[r²SCAN] Mo7Se8 (P-1), (10-1) surface: ΔE_ads of undissociated NH₃ at the r²SCAN level = -1.34 eV
[r²SCAN] Sc₂CO (10-14) (R-3m): ΔE_ads of undissociated NH₃ at the r²SCAN level = -0.78 eV
[r²SCAN] Na₂Sr₅Ca₄Sn₃O₄ (1 1 0) (Cmmm): ΔE_ads of undissociated NH₃ at the r²SCAN level = -0.87 eV
[r²SCAN] Y₅SiSe₄ (0 1 0) (Immm): ΔE_ads of undissociated NH₃ at the r²SCAN level = -0.99 eV
[r²SCAN] TaCu₆Ga₄Al₂ (0 1 0) (Immm): ΔE_ads of undissociated NH₃ at the r²SCAN level = -1.15 eV
[r²SCAN] Ca2AgN (Cmcm), (001) surface: ΔE_ads of undissociated NH₃ at the r²SCAN level = -0.74 eV
[r²SCAN] ScZrBi₂ (10-14) (R-3m): ΔE_ads of undissociated NH₃ at the r²SCAN level = -1.07 eV
[r²SCAN] CaGa₂AlAs₃ (11-20) (R3m): ΔE_ads of undissociated NH₃ at the r²SCAN level = -1.23 eV
[r²SCAN] Y₅CSe₄ (0 0 1) (I4/m): ΔE_ads of undissociated NH₃ at the r²SCAN level = -0.92 eV
[r²SCAN] LiCa₂Si₃ (10-11) (P6/mmm): ΔE_ads of undissociated NH₃ at the r²SCAN level = -1.02 eV
[r²SCAN] CaSmHf₈C₃N₇ (1 1 3) (P2/m): ΔE_ads of undissociated NH₃ at the r²SCAN level = -0.90 eV
[r²SCAN] BeAlVO₄ (1 1 0) (P4₁22): ΔE_ads of undissociated NH₃ at the r²SCAN level = -1.45 eV